Calculated properties

## monoclinic HfO2 in P21/c, C on O's site next to Nb on Hf's site, charge +2, spin 1/2, on the O site with 3 Hf at a mean 2.08 Å, about C1 symmetry, nucleus: O with 3 Hf at 2.05 to 2.11 Å, 2.8 Å from the atom with the most spin
r2SCAN on HSE06 geometries results
remark: in a test radical the isotropic part was over 25% off the all-electron value
isotropic hyperfine parameter a for ¹⁷O: -8.59 MHz
¹⁷O dipolar hyperfine coupling T (A∥ = a_iso + 2T): -3.18 MHz

## alpha-aluminium oxide in R-3c, Mo_Al, charge 0, spin 3/2, about C3 symmetry, nucleus: O with 3 Al at 1.82 to 1.97 Å and 1 Mo at 2.03 Å, 2.03 Å from the atom with the most spin, mean of 3 alike
DD-PBE0 on HSE06 geometries results
isotropic hyperfine parameter a for ¹⁷O: -0.46 MHz
¹⁷O dipolar hyperfine coupling T (A∥ = a_iso + 2T): 2.07 MHz
¹⁷O C_Q: 2.19 MHz
Voronoi spin population of the atom: 0.101 electrons

## monoclinic zirconium oxide, Sc_Zr, charge 0, spin 1/2, about C1 symmetry, nucleus: O with 2 Zr at 2.17 to 2.26 Å and 1 Sc at 2.20 Å, with the most spin
hybrid DFT (HSE06) results
remark: a lower, rearranged state exists
isotropic hyperfine parameter a for ¹⁷O: -43.8 MHz
¹⁷O dipolar hyperfine coupling T (A∥ = a_iso + 2T): -124 MHz
¹⁷O C_Q: -14.8 MHz
η_EFG: 0.09
Voronoi spin population of the atom: 0.845 electrons
local s-channel spin population (PAW-sphere projection): 0.012 electrons

## hafnium zirconate in Pc, Y_Zr-Y_Zr pair, polar orthorhombic phase, Hf and Zr in alternate (001) planes, charge -1, spin 1/2, about C1 symmetry, nucleus: O with 2 Hf at 2.09 to 2.12 Å and 1 Zr at 2.22 Å, 2.71 Å from the atom with the most spin
DD-PBE0 on HSE06 geometries results
remark: this charge is never the stable one
isotropic hyperfine parameter a for ¹⁷O: -8.06 MHz
¹⁷O dipolar hyperfine coupling T (A∥ = a_iso + 2T): -9.66 MHz
¹⁷O C_Q: 0.84 MHz
Voronoi spin population of the atom: 0.055 electrons